Computed values

CCSD(T) with measured sublimation enthalpies predicts that the reaction Ir(hfac)(CO)2(g) + 1/4 CH3OH(g) → Ir(s) + Hhfac(g) + 9/4 CO(g) (Hhfac: hexafluoroacetylacetone (enol), hfac: hexafluoroacetylacetonate) has a reaction enthalpy at 298 K of 1.04 eV.
ωB97M(2) with measured sublimation enthalpies predicts that the reaction 1/3 [CuCl]3(g) + 1/2 SiH4(g) → Cu(s) + 1/2 SiCl2(g) + H2(g) (remark: the same calculation in ωB97M-V missed its lab check) has a reaction enthalpy at 298 K of 0.10 eV.